Simulation summary

orthorhombic IrPTe [Pca21], (010) slab, 6.1 Å thick film by SCAN+rVV10 → calculated energy band gap 1.0 eV
cubic MnV3 [Pm-3n], Va_Mn^{×}, 32 atoms per supercell by DFT-PBEsol → DOS within ~0.4 eV of E_F 1.111 states/eV per atom
monoclinic Ge4O9Sn [C2], Sn_Ge^{×} (site 1 of 3), vs. pure elements, 28 atoms/cell by DFT-PBEsol → E_f 0.5 eV
SrCaSb [I4/mmm], (100) surface, 4.8 Å film by hybrid DFT (HSE06) → E_vac − E_CBM 2.0 eV
tetragonal SV2 [P4/nmm] by MS-PBEl → calculated energy band gap 0.0 eV
cubic Cl6Cs2PbPd [Fm-3m], Cu_Pd, site fraction 1/4 by DFT-PBEsol (remark: doubtful: the cells may be in different spin or electronic states, so their differences needn't come from the stated change) → net spin magnetisation per cell 0.256 μ_B
orthorhombic Al4BaGe4Sr [Cmmm] by SOGGA11 → enthalpy of formation -0.6 eV per atom
orthorhombic Co3Nb [Pmmn] by DFT (r2SCAN) (remark: doubtful: it includes the strain energy of another functional's geometry) → enthalpy of formation 0.0 eV per atom; vs experimental value: Co3Nb (phase not stated): formation enthalpy -14.1 kcal/mol (298 K)
cubic AlZn7 [Fm-3m] by DFT (r2SCAN) → unit-cell parameter a 7.762 Å
orthorhombic CdIrSn2 [Cmcm] by SOGGA → volume 20 Å³/atom
4Hb-Se2Ta [P63/mmc] by optB88-vdW → DOS within ~0.4 eV of E_F 0.554 states/eV per atom
tetragonal Ge2PdY2 [P4/mbm] by MS-B86bl (remark: doubtful: it includes the strain energy of another functional's geometry) → enthalpy of formation -1.0 eV per atom
trigonal CoFeNi3 [P3m1], Ru_Co (next to 6 Co, 3 Fe and 3 Ni), doped with 25% ruthenium by OFR2 → DOS within ~0.4 eV of E_F 1.124 states/eV per atom, electron spin polarization in an energy window around E_F -53.53 %, net spin magnetisation per cell 22 μ_B, maximum spin magnetic moment on a single atom 2.538 μ_B
Ba3Ga2Ge2 [Immm] by PET-OMat-S (machine-learned potential) → VRH shear modulus G 18.83 GPa, Hill-averaged Young's modulus 46.91 GPa, Voigt-Reuss-Hill Poisson ratio ν_VRH 0.246, v_L (polycrystal) 3.289 km/s, S-wave velocity of the polycrystalline material 1.909 km/s, Debye temperature Θ_D from the average sound velocity 198.7 K
orthorhombic Nb2Pt5Ta2 [Immm] by PET-OMat-S (machine-learned potential) → volume 17 Å³/atom
L21 Co2GeMn by PBEsol+DMFT → largest persistent d-electron local moment in the paramagnet 3.404 μ_B, instantaneous d-shell moment (maximum over sites) 3.582 μ_B
Y3Cu2Ga9 [C2/m], Sn substituting for Ga (6-fold site), 1 in 18 by DFT (r2SCAN) → DOS within ~0.4 eV of E_F 0.291 states/eV per atom
rhombohedral GaMg2 [R32], (10-10) slab, 4.6 Å thick film by DFT-PBEsol (remark: doubtful) → DOS within ~0.2 eV of E_F 0.481 states/eV per atom
hcp Al [P63/mmc], (10-11) slab, 6.5 Å thick film by CHGNet 0.3.0 (machine-learned potential) → surface energy per unit area 0.5 J/m^2; vs experimental value: Al (Fm-3m): mean surface energy 1.08 J/m² (at the melting point)
hexagonal Ba2Li2PSb [P-6m2] by DFT-PBEsol → Debye temperature Θ_D from the average sound velocity 268.4 K
HfZrAg2 [P4mm], (110) surface, 4.8 Å film by hybrid DFT (HSE06) → DOS within ~0.2 eV of E_F 0.881 states/eV per atom
orthorhombic Se [Cmcm], (100) slab, 12.4 Å thick film by DFT-PBEsol → calculated energy band gap 0.0 eV; vs experimental value: bulk Se (P3121): band gap 1.8 eV (0 K)
trigonal CCuNb2S2 [P3m1], W_Nb (3-fold site), site fraction 1/8 by BEEF-vdW → DOS within ~0.4 eV of E_F 0.287 states/eV per atom
monoclinic S3SeZn4 [Cm], I_S (site 1 of 6), site fraction 1/12 by MACE-MPA-0 (machine-learned potential) → energy of substitution 1.1 eV
orthorhombic AsCCr3 [Cmcm], (110) slab, 11.2 Å thick film by DFT (r2SCAN) (remark: not the ground state; doubtful) → DOS within ~0.2 eV of E_F 0.495 states/eV per atom, electron spin polarization in an energy window around E_F 12.86 %, maximum spin magnetic moment on a single atom 3.050 μ_B
tetragonal Cr2N2TiW [P4mm] by DFT-PBEsol (remark: without LO-TO splitting) → maximum zone-center phonon frequency (no LO-TO splitting) 624 cm⁻¹
tetragonal CoNi4 [I4/m], (001) slab, 3.5 Å thick film by DFT (LDA) → calculated energy band gap 0.0 eV
MgSrZn, (001) slab, thickness: approx. 8 Å, indexing: ordered cell, substitution: Ca for outermost Sr by DFT (LDA) → DOS within ~0.2 eV of E_F 0.707 states/eV per atom
triclinic HgS2Sn [P-1], (100) slab, 11.2 Å thick film by DFT-PBEsol → DOS within ~0.2 eV of E_F 0.343 states/eV per atom
orthorhombic Ag2GeK2Se4 [Fddd], (010) slab, 10.2 Å thick film by hybrid DFT (HSE06) → E_vac − E_CBM 3.4 eV
Ga3PAsSb [P3m1], neutral P-on-Ga antisite (next to 3 As and 1 P), 36-atom cell by N12 (remark: doubtful) → net spin magnetisation per cell 0.116 μ_B, maximum spin magnetic moment on a single atom 0.013 μ_B
orthorhombic PSbSnZn [I212121], Pb_Sn, site fraction 1/8 by SCAN+rVV10 → calculated gap between the highest occupied and lowest unoccupied levels 0.000 eV